Zn$_{16}$Ge$_{15}$Sb$_{32}$Te [No. 81] by HSEsol → density 5.65 g/cm^3, energy above the convex hull of competing phases 57 meV atom⁻¹
KMn$_{2}$(PO$_{4}$)$_{3}$ [No. 198] by r2SCAN+U → density 3.29 g/cm^3, energy above the convex hull of competing phases 21 meV atom⁻¹
InAlO$_{3}$ [No. 62] by HISS → band gap calculated with HISS 5.36 eV, calculated HISS minimum direct gap minus fundamental gap 0.00 eV
COS(41-50) surface [No. 160] by r2SCAN+rVV10 → specific surface energy 0.10 J/m²
BaTi$_{2}$As$_{2}$O [No. 123] by r2SCAN meta-GGA → shear modulus 43 GPa, E-modulus 111 GPa
PbTh$_{2}$O$_{5}$ [No. 129] by HSE06 hybrid DFT → calculated minimum vertical gap between the valence and conduction bands 3.70 eV, calculated fundamental gap including spin–orbit effects 3.25 eV, density 9.48 g/cm^3, energy above the convex hull of competing phases 14 meV atom⁻¹
ZrNbRh$_{6}$ [No. 194] by r2SCAN meta-GGA → formation energy -0.65 eV per atom
K$_{3}$BaSrBi$_{3}$S$_{8}$ [No. 166] by r2SCAN+rVV10 → density 4.61 g/cm^3, energy above the convex hull of competing phases 4 meV atom⁻¹, cohesive energy (E$_{coh}$) 3.78 eV per atom
Mg$_{3}$Ti$_{4}$ReN$_{8}$ [No. 166] by r2SCAN meta-GGA → formation energy -1.40 eV per atom
KAgCuSbS$_{4}$(110) surface [No. 82] by r2SCAN+rVV10 → specific surface energy 0.47 J/m²
Ir$_{3}$GeSi$_{2}$(010) surface [No. 62] by r2SCAN meta-GGA → specific surface energy 1.83 J/m²
Sc$_{3}$CuZn$_{2}$N [No. 74] by r2SCAN meta-GGA → mean atomic volume 15.1 Å³ per atom
Ca$_{10}$As$_{2}$S$_{7}$(11-1) surface [No. 14] by r2SCAN meta-GGA (remark: may be polar) → specific surface energy 0.66 J/m²
Hf$_{4}$ZnN$_{2}$ [No. 63] by r2SCAN meta-GGA → density 12.88 g/cm^3, energy above the convex hull of competing phases 10 meV atom⁻¹, cohesive energy (E$_{coh}$) 6.45 eV per atom, D(E$_{F}$) 0.26 per eV per atom
Ba$_{9}$As$_{2}$Se$_{6}$ [No. 63], neutral selenium monovacancy (VSe) by r2SCAN meta-GGA → total magnetic moment difference (cell with one vacancy minus perfect cell) 0.00 Bohr magnetons
C$_{4}$HB$_{3}$N$_{3}$ [No. 166] by r2SCAN+rVV10 → magnetic moment per atom 0.00 Bohr magnetons per atom